Computed values

r2SCAN+rVV10 gives Ba2La3Se6 in C2/m a width of the photon-energy range with hyperbolic dispersion of 0.00 eV and an average interband ε₂ between 800 and 2500 nm of 0.33.
r²SCAN gives monoclinic Ni₃S₂Se₂Sn in C2 a normalized volume derivative of the magnetic moment, (V/M)(dM/dV) of 2.01 and an inverse volume compressibility of 58.2 GPa.
r²SCAN gives trigonal Ga₂Pt₂ScZn in P3̄m1 a shear modulus G of 28.1 GPa, an elastic modulus (E) of 78.8 GPa, a Poisson's coefficient ν of 0.40, a density of 11 g/cm3, an inverse volume compressibility of 123 GPa and a universal elastic anisotropy index of 2.4.
r²SCAN predicts that cubic Ru₂ScY in Fm3̄m has a mean Bader basin volume V_Bader of Y of 13.7 Å3, a mean Bader basin volume V_Bader of Sc of 10.5 Å3 and a mean Bader basin volume V_Bader of Ru of 23.6 Å3.
r²SCAN predicts that monoclinic CCuNa₂O₇P in P2₁/m has an O 2p orbital occupancy per atom of 4.9 and a centre of gravity of the occupied O 2p states with respect to the top of the valence band of -2.93 eV.
r²SCAN gives orthorhombic CuLuSe₃Sr in Cmcm a d_NN(Cu–Se) of 2.44 Å, a d_NN(Lu–Se) of 2.81 Å and a d_NN(Sr–Se) of 3.11 Å.
r2SCAN + spin-orbit coupling predicts that Na5AuP2 in P63/mmc has a VB spin splitting of 0.00 meV, a valence-band spin-splitting coefficient α of 0.00 eV Å, a spin splitting of the conduction band of 0.00 meV and a linear spin-splitting coefficient of the conduction band of 0.00 eV Å.
r2SCAN+U gives monoclinic AmB₄Fe₃O₁₂ in C2 a Fe spin moment magnitude (with SOC) of 4.01 μB and an Am spin moment magnitude (with SOC) of 5.25 μB.
r²SCAN predicts that NiPd4 in I4/mmm has a mean atomic volume of 14.2 A^3/atom.
r²SCAN predicts that trigonal K₃O₉U₂Y in P3̄m1 has a formation energy of -3.11 eV atom⁻¹.
r²SCAN predicts that cubic InPd₆Y₁₂ in Im3̄ has an unscreened free-carrier plasma energy ħω_p of 1.32 eV, a lowest plasmon energy of 11.91 eV, a localized surface plasmon resonance quality factor −ε_1/ε_2 at 633 nm of 0.17, a solar absorptance α_s (opaque) of 43 %, a visible light transmittance of a 10 nm film of 29 % and an average interband ε₂ between 800 and 2500 nm of 39.
r2SCAN+rVV10 predicts that C26H34Cl4NOPPd in P1 has a mean atomic volume of 10.1 A^3/atom.
r2SCAN+rVV10 gives orthorhombic CoFeRb₂S₄ in Fddd a mean atomic volume of 25.5 A^3/atom.
HSE predicts that Co(PF6)2 in P-1 has a calculated electronic band gap of 5.34 eV.
r²SCAN predicts that orthorhombic HfSc₃ in Pmm2 has a net magnetization of 0.00 μB per atom.
r2SCAN+rVV10 predicts that CaYbAsBr in R3m has an As 4p-band center vs. E_F (occupied states) of -2.63 eV, a Br 4p orbital occupancy per atom of 5.5 and a Br 4p-band center vs. E_F (occupied states) of -6.36 eV.
r²SCAN predicts that orthorhombic InLa₂Pt₂ in Cmmm has an elastic constant C44 of 22.3 GPa, an elastic constant C55 of 43.3 GPa and an elastic constant C66 of 38.0 GPa.
r²SCAN gives orthorhombic Ga₂La₂Pt₃ in Cmcm a dip position in the reflection spectrum of 520 nm and a reflectance at the dip minimum of 39 %.
r²SCAN gives LuCoGa5 in P4/mmm an elastic constant C11 of 198 GPa, an elastic constant C12 of 40.2 GPa, an elastic constant C13 of 61.0 GPa, an elastic constant C33 of 191 GPa, an elastic constant C44 of 58.2 GPa and an elastic constant C66 of 50.8 GPa.
r2SCAN+rVV10 shifted to the HSE06 gap gives monoclinic Br₁₂Pb₅Sn in C2/m a RI (λ = 589 nm, ⊥ ab plane) of 2.26, a RI at 589 nm (along a) of 2.35 and a refractive index along the b axis at 589 nm of 2.35.
r²SCAN predicts that monoclinic Se₄Ti₂Zr in C2/m has a d_NN(Ti–Se) of 2.56 Å and a d_NN(Zr–Se) of 2.69 Å.
r2SCAN+rVV10 predicts that Sr5Sn2P6 in Pbam has an elastic constant C44 of 27.6 GPa, an elastic constant C55 of 23.0 GPa and an elastic constant C66 of 41.6 GPa.
r²SCAN predicts that orthorhombic La₅Sn₁₁ in Immm has a formation energy of -0.67 eV atom⁻¹.
r2SCAN+rVV10 gives monoclinic Ba₂K₃Te₆U in C2/m an energy separation to the next valence band of the same spin of 0.02 eV.